DFT results

diamond cubic silicon in Fd-3m, #227, Sn(Si)-Co(i) pair, charge +1, spin 1, about C2v symmetry, nucleus: Co with 9 Si at 2.40 to 2.77 Å and 1 Sn at 2.85 Å, part of the defect and with the most spin / DD-PBE0 on HSE06 geometries (remark: not checked against measurements) / quadrupolar coupling constant C_Q of ⁵⁹Co: -13.5 MHz
Si vacancy on the Mo/Si-terminated (103) surface of C11b MoSi2, ideal bulk termination / RPBE + transition-state theory with r2SCAN vibrations (remark: the same calculation in r2SCAN missed its lab check on pure metals' adatoms; this ideal face wouldn't be stable in equilibrium) / log10 of the single-defect diffusivity transverse to [010] in cm² s⁻¹ at 300 °C: -15.7